First-principles data

formula, symmetry, method, volume per atom [A^3/atom]
tetragonal ordered Hf0.25Ti0.75O2, I4/mmm, MACE-MPA-0 (machine-learned potential), 9.8